Computed values

| Crystal | Symmetry | Case | Method | Remark | Result |
|---|---|---|---|---|---|
| monoclinic Al2GaBAs4 | No. 8 | uniaxial strain ε = +1.6% along [100] | PBEsol | doubtful: the gap is so narrow that the bands may be inverted | hole conductivity effective mass (directional harmonic mean) 0.170 mₑ |
| monoclinic NbTaAl2O8 | No. 8 | biaxial ε∥ = +2.4%, (001) plane | PBEsol | doubtful | hole conductivity effective mass (directional harmonic mean) 3.365 mₑ |
| Zr2HfGeO8 | Cm | - | PBEsol | doubtful | hole conductivity effective mass (directional harmonic mean) 5.733 mₑ |
| KCu2NbSe4 | Ama2 | -2.4% biaxial strain in the (001) plane | PBE | doubtful | hole conductivity effective mass (directional harmonic mean) 0.996 mₑ |
| monoclinic BiSbSe3 | No. 5 | - | PBEsol | - | hole conductivity effective mass (directional harmonic mean) 0.481 mₑ |
| Sc2GaAlO6 | P-6m2 | at 16 GPa | GLLB-SC | - | hole conductivity effective mass (directional harmonic mean) 1.260 mₑ |
| Ga2AlN3 | Imm2 | +1% uniaxial strain along [010] | PBEsol | - | hole conductivity effective mass (directional harmonic mean) 0.525 mₑ; strain energy 0.957 meV per atom; uniaxial stress σ (positive in tension) 2.802 GPa |
| monoclinic NaKH2S2 | No. 6 | - | PBE | - | hole conductivity effective mass (directional harmonic mean) 1.047 mₑ |